CaMnSSe (Cm)
functional: PET-OMat-S (machine-learned potential)
shear modulus (Hill average): 28.74 GPa
Young's modulus (Hill average): 74.52 GPa
Poisson's ratio (Hill average): 0.296
longitudinal speed of sound in a polycrystal: 5.018 km/s
transverse speed of sound in a polycrystal: 2.700 km/s
elastic Debye temperature: 321.8 K